DFT results

formula & symmetry & theory & DOS at the Fermi level [per eV per atom] \\
\hline
tetragonal AgAl4 & I4/m, #87 & r2SCAN & 0.32 \\
tetragonal ordered Sr0.5Ca0.5ZnBi2 & I4mm, #107 & r2SCAN+rVV10 & 0.17 \\
cubic Ba3Pd4Cu4 & I-43m, #217 & r2SCAN & 0.13 \\
Th6Mn23-type Lu6Fe23 & Fm-3m & r2SCAN & 0.33 \\
orthorhombic TiNiSi & - & r2SCAN & 0.12 \\
hexagonal ScNi2In & P63/mmc, #194 & r2SCAN & 0.77 \\
triclinic Cu7O4(TeO4)2(SO4)2 & P-1, #2 & r2SCAN & 0.19 \\
tetragonal ScMnNiP2 & I-4m2, #119 & r2SCAN & 0.32 \\
orthorhombic CeCr2B6 & Immm, #71 & r2SCAN & 0.32 \\
tetragonal CuGe2SiP4 & I-42m, #121 & r2SCAN & 0.36 \\
tetragonal CaRhAl4Si2 & P4/mmm, #123 & r2SCAN & 0.16 \\
Ca3Ni2 & Cmmm & r2SCAN & 0.61 \\
Cr23C6-type Ni23B6 & - & r2SCAN & 0.74 \\
Zr5Ge2 & C2/c & r2SCAN & 0.74 \\
tetragonal LaPt2Ga2 & I4/mmm, #139 & r2SCAN & 0.64 \\
tetragonal Sc2RuInC & P4/mmm, #123 & r2SCAN & 0.52 \\